Calculations on a substitutional Ga impurity at the B site (GaB) in niobium ruthenium boride Nb$_2$RuB$_2$ [P4/mnc] (1 in 16) with DFT-PBEsol yield a substitution energy of 2.0 eV.
With DFT-PBEsol, we obtain for Co substituting for Ru in RuAl6 [Cmcm] (1 in 4) a substitution energy of 0.9 eV.
With r²SCAN+rVV10, we obtain for Sb substituting for Se (site 2 of 3) in ZnIn2SSe3 [P1] (1 in 15) (remark: doubtful: it includes the strain energy of another functional's geometry) a substitution energy of 2.0 eV.
With r²SCAN+rVV10, we obtain for V substituting for Ge in orthorhombic CuGeO3 [Pmma] (1 in 8) (remark: not the ground state) a substitution energy of -2.2 eV.
With DFT-HSE06, we obtain for a substitutional Si impurity at the In site (SiIn) in rubidium indium arsenide RbInAs [C2/m] (1 in 12) (remark: doubtful: it includes the strain energy of another functional's geometry) a substitution energy of 1.4 eV.
Calculations on a substitutional Ge impurity at the Si site (GeSi) in HP3-SiS$_2$ (1 in 16) with DFT-r2SCAN yield a substitution energy of 1.0 eV.
Calculations on Al substituting for Si (site 2 of 4) in RuSi4P4 [P1] (1 in 16) with MS-PBEl (remark: doubtful: it includes the strain energy of another functional's geometry) yield a substitution energy of 0.8 eV.
Calculations on a substitutional Br impurity at the Te site (BrTe) (4-fold site) in scandium telluride Sc$_3$Te$_4$ [Pbam] (1 in 16) with DFT-r2SCAN yield a substitution energy of -0.3 eV.
Calculations on a substitutional Sb impurity at the Si site (SbSi) (site 1 of 5) in cobalt nickel silicide CoNi$_4$Si$_{10}$ [C2/m] (1 in 30) with DFT (LDA) (remark: doubtful: it includes the strain energy of another functional's geometry) yield a substitution energy of 2.2 eV.
Calculations on a substitutional Ga impurity at the In site (GaIn) (6-fold site) in indium sulfide In$_3$S$_4$ [I4$_1$/amd] (1 in 12) with SCAN+rVV10 (remark: doubtful: it includes the strain energy of another functional's geometry) yield a substitution energy of 0.2 eV.
Calculations on a substitutional Al impurity at the Hg site (AlHg) (site 2 of 2) in magnesium mercury zinc telluride MgHg$_2$Zn$_3$Te$_6$ [P3m1] (1 in 8) with optB88-vdW (remark: doubtful: it includes the strain energy of another functional's geometry) yield a substitution energy of -0.5 eV.
Calculations on a substitutional As impurity at the N site (AsN) in Lu$_2$C$_3$N$_6$ [R32] (1 in 18) with MACE-MPA-0 (machine-learned potential) yield a substitution energy of 2.7 eV.
Calculations on a substitutional Ca impurity at the Mg site (CaMg) in ilmenite MgTiO$_3$ (1 in 14) with SevenNet-0+D3(BJ) (machine-learned potential) yield a substitution energy of -0.4 eV.
With DFT-r2SCAN, we obtain for Ge substituting for N (site 2 of 2) in CaSiN2 [Pna21] (1 in 16) a substitution energy of 5.6 eV.
With PET-MAD-S 1.6 (machine-learned potential), we obtain for a substitutional Ru impurity at the Ir site (RuIr) in lanthanum iridium germanide La$_2$IrGe$_3$ [P6/mmm] (1 in 4) a substitution energy of 0.9 eV.
Calculations on a substitutional Cd impurity at the Ag site (CdAg) (site 3 of 7) in Ag-Al compound Ag$_7$Al$_3$ [Pm] (1 in 28) with mBEEF (remark: doubtful: it includes the strain energy of another functional's geometry) yield a substitution energy of 0.0 eV.